Calculated properties

1. YSc2In3N6 (space group C2/m, #12): PW91 calculated band gap 1.89 eV